When Sc$_{2}$RhAl (P4/mmm) is calculated with r2SCAN, the absorption of a small sphere in water (400 to 700 nm) is 16 μm²/μm³ and the absorption of a small sphere in water (700 to 1350 nm) is 6.3 μm²/μm³.
When CsRb5H6 (C2/m) is calculated with r²SCAN+rVV10, the energy above hull is 5 meV/atom, the cohesive energy is 1.86 eV/atom and the density is 2.89 g/cm³.